Computed values

Task: estimate the r²SCAN+rVV10 result for Ba2BiAs [Cmcm, No. 63].
Answer: solar-weighted absorptance of an optically thick sample 66 %, luminous transmittance of a 10 nm thick film 43 %, spectral width of the indefinite-permittivity range 0.00 eV and average interband contribution to Im(ε) in the 800–2500 nm range 4.9

Task: estimate the DFT (r2SCAN) result for Ba2AmOsO6 [Fm-3m, No. 225].
Answer: solar-weighted absorptance of an optically thick sample 80 %, luminous transmittance of a 10 nm thick film 87 % and average interband contribution to Im(ε) in the 800–2500 nm range 5.2

Q: What does DFT (r2SCAN) give for SrCrN3 [Cmcm]?
A: The solar-weighted absorptance of an optically thick sample is 55 %, the luminous transmittance of a 10 nm thick film is 33 %, the spectral width of the indefinite-permittivity range is 0.00 eV and the average interband contribution to Im(ε) in the 800–2500 nm range is 16.

Task: estimate the r²SCAN+rVV10 result for Hg3Te2Se [Imm2].
Answer: solar-weighted absorptance of an optically thick sample 65 %, luminous transmittance of a 10 nm thick film 38 %, spectral width of the indefinite-permittivity range 0.00 eV and average interband contribution to Im(ε) in the 800–2500 nm range 4.8